DFT results

Within GW (G0W0 from r²SCAN), C10H12N2 (space group Cc) (at 0.5 GPa) is found to have a computed band gap of 4.95 eV.
Measurements on unstrained PtCu (rhombohedral mineral, R-3m) find a density of 15.63 g/cm³ (calculated from X-ray cell). PtCu (space group C2) (-2.4% biaxial strain in the (100) plane) was studied in r2SCAN, where its lattice constant a equals 9.483 Å, its unit cell dimension b equals 5.255 Å, its c-axis lattice parameter equals 4.491 Å, its crystal density equals 16.19 g/cm^3, its nearest-neighbor distance averaged over all atoms equals 2.572 Å and its minimum first-shell distance around Cu equals 2.557 Å.